First-principles data

formula	case	theory	absolute Seebeck coefficient S(T = 300 K) at doping level N = 1e+18 cm⁻³ [uV/K]	absolute Seebeck coefficient S(T = 300 K) at doping level N = 1e+19 cm⁻³ [uV/K]	absolute Seebeck coefficient S(T = 300 K) at doping level N = 1e+20 cm⁻³ [uV/K]	absolute Seebeck coefficient S(T = 300 K) at doping level N = 1e+21 cm⁻³ [uV/K]
chalcopyrite AgAlS$_{2}$	hole carriers	r2SCAN+SOC	749	551	354	166